{"formula": "WZrC₂(101̄0)", "sg": "P6₃/mmc, No. 194", "xc": "DFT (r2SCAN)", "γ_surf [J/m2]": 2.85}
{"formula": "Zr3Al", "sg": "Pm-3m", "case": "(100) surface", "xc": "DFT (r2SCAN)", "γ_surf [J/m2]": 1.79}
{"formula": "BiInSe2", "sg": "P21/m", "case": "(21-1) surface", "xc": "r²SCAN+rVV10", "γ_surf [J/m2]": 0.38}
{"formula": "Pt₈Ba₂K(0001)", "sg": "P3m1, No. 156", "xc": "DFT (r2SCAN)", "γ_surf [J/m2]": 0.87}